First-principles data

- BaMn₂N₂ (space group Immm): r²SCAN bulk elastic modulus 89 GPa